Computed values

low-density non-crystalline InGaZnO₄ (mass density 5.53 g/cm³), Ga atom (neighbours O at 1.87, 1.92, 1.96 and 2.01 Å; nearest metal Zn at 2.76 Å; 2.02 Å from the defect) with the most spin in its sphere at an O vacancy with one H 2.6 Å away (charge 0; as H on metal; the missing O was bonded to 1 Ga and 3 Zn; the metals nearest to the vacant site are Ga at 2.0 Å, Zn at 2.3 Å, Zn at 2.6 Å, Zn at 2.8 Å and Zn at 3.3 Å) / LAK on r²SCAN geometries (remark: a learned potential made the glass; the structure isn't a minimum in HSE06; it may ionize in a larger cell; this form is never the stable one in HSE06) / local s spin magnetization inside the PAW sphere 0.072 electrons / p component of the local spin magnetization in the PAW sphere 0.055 electrons / l = 2 spin population in the atom's PAW augmentation sphere 0.007 electrons